According to r2SCAN, titanium vanadium oxide (TiVO4) in P2_1/c, monoclinic ((001) in-plane biaxial strain of -1.5%, no out-of-plane cell relaxation) has a density of electronic states g(E) within roughly 0.4 eV on either side of the Fermi level of 0.222 states/eV per atom, a spin polarisation in the vicinity of the Fermi level of 99.73 %, a maximum site-projected spin moment of 0.990 μB, a strain energy per atom of 8.892 meV atom⁻¹ and an average in-plane stress (tensile positive) of -9.057 GPa.
According to PBEsol, SrLiSn intermetallic in P6_3/mmc, hexagonal (biaxial ε_∥ = +1%, (0001) plane) (remark: doubtful) has a density of electronic states g(E) within roughly 0.4 eV on either side of the Fermi level of 0.215 states/eV per atom.
At the PBEsol level, Sb10Te3 in R-3m, rhombohedral shows a density of electronic states g(E) within roughly 0.4 eV on either side of the Fermi level of 0.204 states/eV per atom.
According to PBEsol+U, LiO4Ti2 spinel (biaxial ε_∥ = +3%, (001) plane) has a density of electronic states g(E) within roughly 0.4 eV on either side of the Fermi level of 0.318 states/eV per atom.
At the LDA level, simple cubic tin shows a density of electronic states g(E) within roughly 0.4 eV on either side of the Fermi level of 0.549 states/eV per atom and a maximum zone-centre vibrational frequency of the computational cell of 123.8 cm⁻¹.
At the PBE+D3(BJ) level, Nb2S7SeW2 in Pm, monoclinic (remark: doubtful) shows a density of electronic states g(E) within roughly 0.4 eV on either side of the Fermi level of 0.449 states/eV per atom.
According to PBEsol, FeCo3S8 in R-3 has a density of electronic states g(E) within roughly 0.4 eV on either side of the Fermi level of 0.526 states/eV per atom, a spin polarisation in the vicinity of the Fermi level of 34.87 % and a maximum site-projected spin moment of 0.652 μB.
According to revPBE, zirconium aluminum carbide (Zr2Al3C4) in P6_3/mmc, hexagonal has a density of electronic states g(E) within roughly 0.4 eV on either side of the Fermi level of 0.112 states/eV per atom.
At the r2SCAN level, CHf4N3 in C2/m, monoclinic (initial symmetry C2/m, configuration 1) shows a density of electronic states g(E) within roughly 0.4 eV on either side of the Fermi level of 0.243 states/eV per atom.
At the r²SCAN+D4 level, Mg6AuAg intermetallic in I4/mmm, tetragonal shows a density of electronic states g(E) within roughly 0.4 eV on either side of the Fermi level of 0.314 states/eV per atom.
At the PBEsol level, Sc3Co2Ge3 in Cmcm shows a density of electronic states g(E) within roughly 0.4 eV on either side of the Fermi level of 0.664 states/eV per atom.
At the PBEsol level, CrFeNi2 in Pmmm shows a density of electronic states g(E) within roughly 0.4 eV on either side of the Fermi level of 1.103 states/eV per atom and a maximum site-projected spin moment of 2.266 μB.
According to AM05, tungsten manganese silicide (W2Mn3Si) in P6_3/mmc, hexagonal (collinear AFM, moments changing sign from one (0001) plane to the next) has a density of electronic states g(E) within roughly 0.4 eV on either side of the Fermi level of 1.143 states/eV per atom, a maximum site-projected spin moment of 1.241 μB and a total energy relative to the ferromagnetically initialized calculation of 8.26 meV per Mn atom.
At the PBE level, scandium yttrium nitride (Sc2YN3) in P-3m1, trigonal (constrained to the Sc2InN3 lattice) shows a density of electronic states g(E) within roughly 0.4 eV on either side of the Fermi level of 0.039 states/eV per atom.
According to vdW-DF2, barium calcium silicide (BaCaSi4) in C222_1, orthorhombic has a density of electronic states g(E) within roughly 0.4 eV on either side of the Fermi level of 0.199 states/eV per atom.
At the LDA+U level, CuSnZnO3 in P4mm (remark: doubtful) shows a density of electronic states g(E) within roughly 0.4 eV on either side of the Fermi level of 0.257 states/eV per atom.
According to PBE, tungsten molybdenum silicide (W3MoSi8) in C2/m, monoclinic (+0.75% [010] uniaxial strain) has a density of electronic states g(E) within roughly 0.4 eV on either side of the Fermi level of 0.128 states/eV per atom.
At the PBEsol level, cadmium copper gallium oxide (Cd4CuGaO6) in P2/m, monoclinic (at a pressure of 3 GPa) shows a density of electronic states g(E) within roughly 0.4 eV on either side of the Fermi level of 0.165 states/eV per atom.
At the PBE level, AlC2Ta3 MAX phase ((0001) in-plane biaxial strain of +2%, no out-of-plane cell relaxation) shows a density of electronic states g(E) within roughly 0.4 eV on either side of the Fermi level of 0.262 states/eV per atom, a strain energy per atom of 18.02 meV atom⁻¹ and an average in-plane stress (tensile positive) of 10.10 GPa.
At the LDA level, niobium titanium aluminum carbide (NbTiAlC) in P-6m2, hexagonal shows a density of electronic states g(E) within roughly 0.4 eV on either side of the Fermi level of 0.350 states/eV per atom.
According to PBE+D3(BJ), SSe6TeZr4 in P3m1, trigonal has a density of electronic states g(E) within roughly 0.4 eV on either side of the Fermi level of 0.177 states/eV per atom.
At the r2SCAN level, zirconium titanium nitride (ZrTi6N7) in C2/m, monoclinic (biaxial ε_∥ = +0.8%, (001) plane) shows a density of electronic states g(E) within roughly 0.4 eV on either side of the Fermi level of 0.411 states/eV per atom, a strain energy per atom of 2.089 meV atom⁻¹ and an average in-plane stress (tensile positive) of 4.448 GPa.
At the LDA level, titanium vanadium oxide (TiV3O8) in C2/m, monoclinic (shear strain of +1.5% between the [100] and [010] directions) shows a density of electronic states g(E) within roughly 0.4 eV on either side of the Fermi level of 0.566 states/eV per atom, a spin polarisation in the vicinity of the Fermi level of 56.49 % and a maximum site-projected spin moment of 0.872 μB.
At the PBEsol level, MgFeGa4O8 in F-43m (at 9 GPa) (remark: doubtful) shows a density of electronic states g(E) within roughly 0.4 eV on either side of the Fermi level of 0.202 states/eV per atom and a spin polarisation in the vicinity of the Fermi level of -97.04 %.